Compound; Symmetry; Case; Method; Remark; Result
tetragonal La4HfAs5 (lanthanum hafnium arsenide); I4; (100) surface, film thickness 18.8 Å; PBEsol; -; surface energy per unit area 0.99 J m-2
rhombohedral AgScRbCsF6; R3; -; HSE06; -; cell volume per atom 18.2 Å³ per atom
monoclinic ordered Hg0.4Zn0.6Se0.8Te0.2; Cm; Cd dopant on a Hg site (site 2 of 2), sublattice concentration 1/6; PBEsol; -; substitution energy -0.72 eV
SrCaF2; R-3m; -; r²SCAN; -; "DOS near EF (about ±0.2 eV) 0.207 states/eV per atom; mean Fermi speed 2.862 10⁵ m/s"
Ti4SnN2O; P-6m2; neutral Ti vacancy (6-fold site), 32-atom cell, from the pure elements; r2SCAN+SOC; doubtful: it includes the strain energy of another functional's geometry; E_f 1.42 eV
CsCuS4; P212121; Ag substituting for Cu, 25% Ag; HSE06; -; "a-axis lattice constant 5.376 Å; lattice parameter b 9.136 Å; c-axis lattice parameter 13.93 Å; ⟨dNN⟩ (dopant site, 4-fold coordination) 2.553 Å; atomic volume change ΔΩ/Ω0 2.038 %"
rhombohedral Cr3Mn3Te8 (chromium manganese telluride); R-3m; S dopant on a Te site (next to 3 Cr and 1 Mn), sublattice concentration 1/16; PET-OMat-S (machine-learned potential); -; substitution energy -0.56 eV
cubic Fe9Se7S; F-43m; -; SevenNet-l3i5 (machine-learned potential); -; "GH 16.37 GPa; VRH Young's modulus 45.40 GPa; highest zone-center phonon frequency of the computed cell 345.2 cm-1; Fe9Se8–Fe9S8 mixing energy (Fm-3m endmembers as reference) 7.613 meV atom⁻¹; Poisson's ratio (Voigt–Reuss–Hill average) 0.387; polycrystalline longitudinal sound velocity 3.665 km s⁻¹"
orthorhombic La-Ni-Cu compound LaNi3Cu; Imma; neutral Ni monovacancy (6-fold site), vs. pure elements, 30 atoms/cell; r²SCAN; -; E_f 0.96 eV
rhombohedral Cs3Rb2CuSb2 (cesium rubidium copper antimonide); R-3m; -; PBEsol; -; cell volume per atom 40.5 Å³ per atom
orthorhombic Ag-Cu compound AgCu9; Cmmm; neutral Ag monovacancy, supercell size: 50 atoms, chemical potential limit: Cu-rich; HSE06; doubtful: it includes the strain energy of another functional's geometry; E_f 1.06 eV
B2 RuTi; Pm-3m; La dopant on a Ti site, 25% La substitution; HSE06; -; DOS near EF (about ±0.4 eV) 0.287 states/eV per atom
orthorhombic Ni3PdRu2GeSi2; Amm2; -; PBEsol; -; "DOS near EF (about ±0.4 eV) 0.588 states/eV per atom; Pd3Ni3GeSi2–Ru3Ni3GeSi2 mixing energy (P-62m endmembers as reference) 22.55 meV atom⁻¹"
Pd-Ag compound Pd4Ag3; -; (101) slab, ~8 Å thick ({771} of the parent cubic lattice), outermost Ag replaced by Mg; PBEsol; -; "mean distance to the closest neighbouring atom 2.676 Å; vertical distance between the top and bottom atoms 7.481 Å; nearest-neighbour distance from a substitution site to the rest of the slab 2.583 Å"
Ta5CdS12; P3; far pair; r2SCAN+D3(BJ); -; shortest Cd–Cd distance 6.816 Å
tetragonal Mg-Pd-Cu compound MgPd2Cu; I4/mmm; -; HSEsol; -; DOS near EF (about ±0.4 eV) 0.178 states/eV per atom
orthorhombic PbCdSnTe3 (lead cadmium tin telluride); Imm2; (100) surface, film thickness 6.6 Å; r²SCAN; -; vacuum work function 4.51 eV
monoclinic SnGeO3; P21/c; 2D sheet, 1-layer-thick film; rVV10; -; formation energy per atom -1.52 eV atom⁻¹
tetragonal Zn-In compound Zn2In3 (100); P4/mbm; film thickness 10.8 Å; r²SCAN; -; vacuum work function 4.18 eV
KAg2VO4; I-42m; (100) surface, 8.7 Å film; HISS; -; theoretical Eg^dir 3.327 eV
orthorhombic La-Pt-Au compound LaPt3Au; Imm2; -; r²SCAN; -; "DOS near EF (about ±0.4 eV) 0.799 states/eV per atom; highest zone-center phonon frequency of the computed cell 191.3 cm-1"
Zr4NS; -; (110) film, about 8 Å thick ({100} on the underlying tetragonal axes), with O for the outermost S; HISS+SOC; -; vacuum work function 3.15 eV
CuAuO2; I4122; Ni substituting for Au, 1 in 8; MS-B86bl; -; DOS near EF (about ±0.4 eV) 0.476 states/eV per atom
monoclinic PbGeP2O8; C2/c; neutral Pb on the P site, 48-atom supercell; DD-r2SCANH; doubtful; theoretical largest eigenvalue gap in the neighborhood of the Fermi level 3.006 eV